First-principles data

formula  space group  system  theory  result
PbLa2HfO6  P21/c  -  MACE-MPA-0 (machine-learned potential)  shear modulus (Hill average) 46.07 GPa; Young's modulus (Hill average) 122.1 GPa; Poisson's ratio (Hill average) 0.325; longitudinal speed of sound in a polycrystal 4.746 km/s; transverse speed of sound in a polycrystal 2.417 km/s; elastic Debye temperature 320.1 K
cubic hafnium indium nitride Hf3InN4  Pm-3m  -  PBE  shear modulus (Hill average) 110.9 GPa; Young's modulus (Hill average) 285.9 GPa; elastic constant C11 442.0 GPa; elastic constant C12 118.3 GPa; elastic constant C44 85.70 GPa; Poisson's ratio (Hill average) 0.289
rhombohedral SnSi4C5  R3m  -  SevenNet-l3i5+D3(BJ) (machine-learned potential)  shear modulus (Hill average) 113.1 GPa; Young's modulus (Hill average) 289.2 GPa; elastic constant C11 388.6 GPa; elastic constant C12 168.6 GPa; elastic constant C13 102.6 GPa; elastic constant C33 432.9 GPa
monoclinic Ta-W-Mo compound TaW2Mo  C2/m  C2/m chemical order, 67% hetero-pairs  EAM (force field)  shear modulus (Hill average) 122.6 GPa; Young's modulus (Hill average) 318.7 GPa; highest zone-centre vibration of the computed cell 253.4 cm⁻¹; energy relative to the C2/m order with 44% unlike pairs 6.462 meV/atom; Poisson's ratio (Hill average) 0.300; longitudinal speed of sound in a polycrystal 5.104 km/s
hexagonal AcN (actinium nitride)  P63mc  -  MACE-MPA-0 (machine-learned potential)  shear modulus (Hill average) 12.88 GPa; Young's modulus (Hill average) 35.92 GPa; elastic constant C11 103.9 GPa; elastic constant C12 77.32 GPa; elastic constant C13 60.95 GPa; elastic constant C33 48.78 GPa
trigonal Cu6S4SeTe  P3m1  -  MACE-MPA-0 (machine-learned potential)  shear modulus (Hill average) 16.45 GPa; Young's modulus (Hill average) 45.58 GPa; elastic constant C11 87.85 GPa; elastic constant C12 58.78 GPa; elastic constant C13 50.10 GPa; elastic constant C33 104.4 GPa
hexagonal Ni6GeSi2  P-62m  -  SevenNet-0 (machine-learned potential)  shear modulus (Hill average) 42.95 GPa; Young's modulus (Hill average) 119.5 GPa; elastic constant C11 244.2 GPa; elastic constant C12 169.1 GPa; elastic constant C13 164.6 GPa; elastic constant C33 190.4 GPa
orthorhombic hafnium titanium germanide HfTiGe2  Pmma  -  MACE-MPA-0 (machine-learned potential)  shear modulus (Hill average) 29.27 GPa; Young's modulus (Hill average) 81.62 GPa; Poisson's ratio (Hill average) 0.394; longitudinal speed of sound in a polycrystal 4.370 km/s; transverse speed of sound in a polycrystal 1.825 km/s; elastic Debye temperature 236.5 K